{"formula": "Ir8W (001) surface", "sg": "I4/mmm", "case": "thickness t = 7.7 Å", "xc": "r²SCAN+SOC", "density of states within about 0.2 eV of the Fermi energy [states/eV per atom]": 1.139}
{"formula": "Ag8In2Mg (100) surface", "sg": "C2/m", "case": "thickness t = 7.2 Å", "xc": "DFT-PBEsol", "remark": "doubtful", "density of states within about 0.2 eV of the Fermi energy [states/eV per atom]": 0.309}
{"formula": "Bi2InTi5 (100) surface", "sg": "I4/mcm", "case": "thickness t = 10.6 Å", "xc": "DFT (LDA)", "density of states within about 0.2 eV of the Fermi energy [states/eV per atom]": 1.211}
{"formula": "Au2SbSn (11-20) surface", "sg": "R3m", "case": "thickness t = 8.3 Å", "xc": "DFT-PBEsol", "density of states within about 0.2 eV of the Fermi energy [states/eV per atom]": 0.460}
{"formula": "Hf5Zn3 (110) surface", "sg": "P4/mmm", "case": "thickness t = 6.8 Å", "xc": "DFT-PBEsol", "density of states within about 0.2 eV of the Fermi energy [states/eV per atom]": 0.985}
{"formula": "YbPtGe", "sg": "Pnma", "case": "(001) surface, 7.4 Å film", "xc": "hybrid DFT (HSE06)", "density of states within about 0.2 eV of the Fermi energy [states/eV per atom]": 0.627}
{"formula": "AlSi2Zr2 (100) surface", "sg": "Immm", "case": "thickness t = 3.9 Å", "xc": "DFT (r2SCAN)", "density of states within about 0.2 eV of the Fermi energy [states/eV per atom]": 0.729}
{"formula": "CaCuIn (10-10) surface", "sg": "P-62m", "case": "thickness t = 19.1 Å", "xc": "hybrid DFT (HSE06)", "remark": "doubtful", "density of states within about 0.2 eV of the Fermi energy [states/eV per atom]": 0.436}
{"formula": "MgScZr", "sg": "I4mm", "xc": "DFT (LDA)", "density of states within about 0.2 eV of the Fermi energy [states/eV per atom]": 0.801, "⟨vF⟩ [10⁵ m/s]": 2.742}
{"formula": "Al4Mo", "sg": "I4/m", "xc": "TM", "density of states within about 0.2 eV of the Fermi energy [states/eV per atom]": 0.512}
{"formula": "AlSbTi4", "case": "(110) film, thickness t ≈ 10 Å (ordered-cell indices), Sc substitution at the outermost Ti sites", "xc": "DFT-PBEsol", "density of states within about 0.2 eV of the Fermi energy [states/eV per atom]": 1.063, "spin polarization near the Fermi level [%]": 11.07, "maximum local spin moment [μ_B]": 0.070}
{"formula": "CoNiCu3", "sg": "R3m", "case": "(11-20) surface, 3.7 Å film", "xc": "DFT-PBEsol", "density of states within about 0.2 eV of the Fermi energy [states/eV per atom]": 0.930, "spin polarization near the Fermi level [%]": -57.68, "maximum local spin moment [μ_B]": 1.899}